PBE0-D3(BJ)/SMD//B3LYP-D4 gives the HF2⁻-mediated breaking of the Si–H bond of SiH2(NH2)–H in water (cluster model for H-rich nitride or polysilazane) (3 further explicit waters, etchant at 1 mol/L, associative path) (remark: this method missed its lab check) a free energy of the third intermediate, with the bond cleaved and a new group attached to the centre, with respect to the isolated reactants at 25 °C of 22.2 kJ mol⁻¹, a Gibbs free energy of the fourth transition state (H transfer) relative to the separated reactants at 25 °C of 32.4 kJ mol⁻¹ and a product-complex free energy at 25 °C, referenced to the free reactants of -70.9 kJ mol⁻¹. PBE0-D3(BJ)/SMD//B3LYP-D4 predicts that Si-O bond breaking by H2O in the water-solvated SiF3-OSi(OH)3 cluster model of SiO2 (2 further explicit waters, in pure water, associative path) (remark: this method missed its lab check) has an Int3 adduct free energy vs. free reactants (25 °C) of 25.2 kJ mol⁻¹, a Gibbs free energy of the fourth transition state (Si-O bond cleavage) relative to the separated reactants at 25 °C of 34.6 kJ mol⁻¹ and a product-complex free energy at 25 °C, referenced to the free reactants of 15.0 kJ mol⁻¹. LC-ωPBE-D3(BJ)/SMD//B3LYP-D4 predicts that rupture of the Si-N bond of SiF3-N(SiH3)2 (cluster model of silicon nitride) in aqueous solution by H2O2 with its O-O bond kept (3 further explicit waters, etchant at 1 mol/L, associative path) (remark: this method missed its lab check) has an Int3 adduct free energy vs. free reactants (25 °C) of 8.6 kJ mol⁻¹, a Gibbs energy of the Si–O bond-forming transition state TS4 referenced to infinitely separated reactants at 25 °C of 35.3 kJ mol⁻¹, a ΔG(INT4) vs. separated reactants (adduct, 25 °C) of 23.7 kJ mol⁻¹, a G(TS5) − G(separated reactants) at 25 °C for the step with 3 H transfers of 29.2 kJ mol⁻¹, a ΔG(INT5, adduct) at 25 °C relative to separated reactants of 10.9 kJ mol⁻¹ and a Gibbs energy of the sixth transition state relative to the separated reactants (Si-N breaks and H transfer, 25 °C) of 39.0 kJ/mol. LC-ωPBE-D3(BJ)/SMD//B3LYP-D4 gives H3PO4-assisted water cleavage of the B–N bond, BN cluster model B(NH2)2-NHB(NH2)2, aqueous (3 further explicit waters, etchant at 1 mol/L, associative path) (remark: this method missed its lab check) an Int3 adduct free energy vs. free reactants (25 °C) of -67.9 kJ mol⁻¹, a Gibbs energy ΔG of the 3-fold H-transfer transition state TS4 referenced to the separate reactants at 25 °C of -5.0 kJ mol⁻¹, a ΔG(INT4) vs. separated reactants (adduct, 25 °C) of -51.8 kJ mol⁻¹, a free energy of TS5 (B-N bond breaking) at 25 °C with respect to the separated reactants of -5.6 kJ mol⁻¹ and a product-complex free energy at 25 °C, referenced to the free reactants of -90.0 kJ mol⁻¹. LC-ωPBE-D3(BJ)/SMD//B3LYP-D4 predicts that the aqueous cleavage of the Si-O bond of SiF3-OSn(OH)3 (a cluster model of a silicate of Sn) by OH⁻ (3 further explicit waters, etchant at 1 mol/L, associative path) (remark: this method missed its lab check; includes the metal's uptake of water; the metal may hold too few waters; forms with a further bridge, which can be much lower, were left out) has an Int3 adduct free energy vs. free reactants (25 °C) of -102.5 kJ mol⁻¹, a ΔG(INT4) vs. separated reactants (adduct, 25 °C) of -100.7 kJ mol⁻¹, a free energy of TS5 (Si-O bond breaking) at 25 °C with respect to the separated reactants of -71.7 kJ mol⁻¹ and a product-complex free energy at 25 °C, referenced to the free reactants of -96.5 kJ mol⁻¹. ωB97M-V/SMD//B3LYP-D4 gives F⁻-induced Si–N bond scission in Si(NH2)3-NH2 (a cluster representing silicon nitride) in water (3 further explicit waters, etchant at 1 mol/L, associative path) (remark: this method missed its lab check) an Int3 adduct free energy vs. free reactants (25 °C) of 39.2 kJ mol⁻¹. PBE0-D3(BJ)/SMD//B3LYP-D4 gives the aqueous etch step in which acetic acid breaks the Mo-O bond of the MoO3 model cluster MoO2(OH)-OMoO2OH (3 further explicit waters, etchant at 1 mol/L, a path on which the metal first binds the new group) (remark: this method missed its lab check; includes the metal's uptake of water; the metal may hold too few waters; forms with a further bridge, which can be much lower, were left out) an IM3 free energy (ΔG) measured from the separate reactants at 25 °C with a new group other than water attached to the metal before bond cleavage of 36.1 kJ mol⁻¹ and a product-complex free energy at 25 °C, referenced to the free reactants of 22.8 kJ mol⁻¹. LC-ωPBE-D3(BJ)/SMD//B3LYP-D4 predicts that the aqueous hydrolysis by water of the Ge-O bond in the germanium silicate cluster model GeF3-OSi(OH)3 (3 further explicit waters, in pure water, associative path) (remark: this method missed its lab check) has an Int3 adduct free energy vs. free reactants (25 °C) of -33.7 kJ mol⁻¹, a ΔG(INT4) vs. separated reactants (adduct, 25 °C) of -14.7 kJ mol⁻¹, a Gibbs free energy of the 5th TS referenced to reactants at infinite separation, Ge–O bond cleavage and H transfer, T = 25 °C of -4.6 kJ mol⁻¹ and a product-complex free energy at 25 °C, referenced to the free reactants of -34.1 kJ mol⁻¹. PBE0-D3(BJ)/SMD//B3LYP-D4 predicts that the aqueous cleavage of the Si-N bond of Si(OSiH3)(NH2)2-NHSiH3 (a cluster model of silicon oxynitride) by H2F3⁻ (3 further explicit waters, etchant at 1 mol/L, associative path) (remark: this method missed its lab check) has an Int3 adduct free energy vs. free reactants (25 °C) of -71.3 kJ mol⁻¹, a ΔG(INT4) vs. separated reactants (adduct, 25 °C) of -31.6 kJ mol⁻¹, a ΔG‡ of TS5 measured from the separated reactants (H-transfer step, 25 °C) of -29.4 kJ mol⁻¹, a ΔG(INT5, adduct) at 25 °C relative to separated reactants of -27.7 kJ mol⁻¹, a G(TS6, Si-N breaking) − G(separated reactants) at 25 °C of -14.6 kJ mol⁻¹ and a product-complex free energy at 25 °C, referenced to the free reactants of -87.2 kJ mol⁻¹. ωB97M-V/C-PCM//B3LYP-D4 predicts that aqueous Si-N bond cleavage of Si(NH2)2-NH in the Si(NH2)2NH(SiH2NH)3 ring (silicon nitride cluster model) by HF with H3O⁺ (3 further explicit waters, etchant at 1 mol/L, its parts already together, associative path) (remark: this method missed its lab check) has an Int3 adduct free energy vs. free reactants (25 °C) of -81.9 kJ mol⁻¹, a Gibbs energy of the Si–F bond-forming transition state TS4 referenced to infinitely separated reactants at 25 °C of -42.6 kJ mol⁻¹, a ΔG(INT4) vs. separated reactants (adduct, 25 °C) of -139.7 kJ mol⁻¹, a free energy of TS5 (Si-N bond breaking) at 25 °C with respect to the separated reactants of -98.5 kJ mol⁻¹ and a product-complex free energy at 25 °C, referenced to the free reactants of -140.7 kJ mol⁻¹. r²SCAN-D4/SMD//B3LYP-D4 predicts that the aqueous-phase H3PO4 attack that cleaves the Al–O bond of the Al-silicate model cluster Al(OH)2(H2O)-OSi(OH)3 (3 further explicit waters, etchant at 1 mol/L, a path on which the metal first binds the new group) (remark: this method missed its lab check; includes the metal's uptake of water; the metal may hold too few waters; forms with a further bridge, which can be much lower, were left out) has an IM3 free energy (ΔG) measured from the separate reactants at 25 °C with a new group other than water attached to the metal before bond cleavage of -43.1 kJ mol⁻¹ and a product-complex free energy at 25 °C, referenced to the free reactants of -43.2 kJ mol⁻¹. ωB97M-V/SMD//B3LYP-D4 predicts that the combined attack of H3PO4(aq) and H3O⁺(aq) that cleaves the Si–N bond in silicon nitride modeled as the cluster Si(NHSiH3)(NH2)2-NHSiH3 (3 further explicit waters, etchant at 1 mol/L, its parts already together, associative path) (remark: this method missed its lab check) has an Int3 adduct free energy vs. free reactants (25 °C) of -60.0 kJ mol⁻¹, a Gibbs free energy of the fourth transition state (Si-N bond cleavage) relative to the separated reactants at 25 °C of -43.8 kJ mol⁻¹ and a product-complex free energy at 25 °C, referenced to the free reactants of -118.1 kJ mol⁻¹.